Q: What does SCAN give for monoclinic InY2N3 (C2/m, No. 12) (remark: doubtful: it includes the strain energy of another functional's geometry)?
A: The energy relative to the ordered Immm structure is -2.060 meV per atom.

Task: estimate the DFT (PBE) result for trigonal CdGeNP (P3m1, No. 156).
Answer: volumetric mass density 5.087 g/cm³, average nearest-neighbour interatomic distance 2.075 angstrom, a-axis length 3.716 angstrom, cell length c 6.280 angstrom and avg. NN distance at the P site (4 neighbors) 2.460 angstrom